Computed values

At the r2SCAN shifted to the HSE06 gap level, thallium zirconium tantalum oxide (TlZr2TaO8) in Cmmm shows a n(0) of 2.16, an optical dielectric constant of 4.65, a refractive index at a wavelength of 589 nm of 2.22, a long-wavelength Δn of 0.116, a double refraction for 589 nm light of 0.128 and a ν_d of 25.
At the DFT-r2SCAN level, the La-Ag-Au-Sn compound La2AgAu3Sn4 in P-4m2 shows a mean atomic volume of 24.5 Å³ per atom.